Simulation summary

Task: estimate the TASK result for a potassium atom occupying a barium lattice site (K<sub>Ba</sub>) in Ba<sub>2</sub>CePtO<sub>6</sub> (Fm-3m, cubic) (substitution level 1/6).
Answer: theoretical widest DOS gap near the Fermi level E<sub>F</sub> 1.680 eV and theoretical E<sub>gap</sub> (HOMO-LUMO) 0.000 eV

Task: estimate the DFT-r2SCAN result for Mn<sub>2</sub>Rh<sub>3</sub>Ge (P-3m1, trigonal) (remark: without LO-TO splitting).
Answer: highest Γ-point phonon frequency 259 cm-1

Task: estimate the DFT-r2SCAN result for a (100)-oriented surface of LaTiO<sub>3</sub> (C2/m, monoclinic) (13.1 Å thick film).
Answer: surface energy γ 0.58 J m⁻²

Q: What does LDA (VWN) give for PbSnTeS (Pmmm, orthorhombic) (remark: doubtful: it includes the strain energy of another functional's geometry)?
A: The formation energy referenced to the P4/mmm phases of PbSnS<sub>2</sub> and PbSnTe<sub>2</sub> is 86.24 meV per atom.

Task: estimate the DFT-PBEsol result for Se substituting for Te (site 2 of 3) in a sheet of Mo2STe3 (1 in 18) (remark: doubtful).
Answer: VBM depth below vacuum 5.23 eV

Q: What does DFT-r2SCAN give for Hf2Ti2CrN4 (Cm)?
A: The average volume per atom is 11.3 Å³/atom.

Q: What does rVV10 give for a 2D slab of Cu<sub>2</sub>TeBr<sub>6</sub> (R-3, rhombohedral) (1L nanosheet)?
A: The VBM depth below vacuum is 5.95 eV.

Q: What does DFT-r2SCAN give for a neutral sulfur vacancy (V<sub>S</sub>) (site 7 of 8) in a sheet of SnTiNb<sub>2</sub>S<sub>8</sub> (36 atoms per supercell)?
A: The average DOS within approximately ±0.4 eV of the Fermi level is 0.318 states/eV per atom.